Computed values

Compound	Space group	System	Method	Result	expt.
monoclinic ScGaO<sub>3</sub>	#12	-	WC	calculated min. direct gap 3.422 eV	-
monoclinic NbSiC<sub>2</sub>	#6	-	SCAN	DOS within ~0.4 eV of E<sub>F</sub> 0.287 states/eV per atom	-
orthorhombic Li<sub>2</sub>AgSb	#63	-	DFT-PBEsol	calculated min. direct gap 0.156 eV	-
S	P3121	+0.75% biaxial strain in the (0001) plane	GW (G0W0@PBEsol)	calculated energy gap 3.1 eV	unstrained S (native sulfur, Fddd): band gap 2.6 eV (approximate)